Ta3SiN4 (Pm-3m)
functional: G0W0@r²SCAN
G0W0 quasiparticle lifetime of electrons 2 eV above the Fermi level: 3.9 fs
λ_IMFP of electrons at an energy of 2 eV (G0W0): 1.9 nm
λ_IMFP of electrons at an energy of 5 eV (G0W0): 1.2 nm
G0W0 hole lifetime at 2 eV: 5.9 fs
hole λ_inel (2 eV, G₀W₀): 5.8 nm

SnCoW (F-43m)
functional: G0W0@r²SCAN
G0W0 quasiparticle lifetime of electrons 2 eV above the Fermi level: 2.9 fs
λ_IMFP of electrons at an energy of 2 eV (G0W0): 2.1 nm
λ_IMFP of electrons at an energy of 5 eV (G0W0): 1.4 nm
G0W0 hole lifetime at 2 eV: 7.3 fs
hole λ_inel (2 eV, G₀W₀): 1.6 nm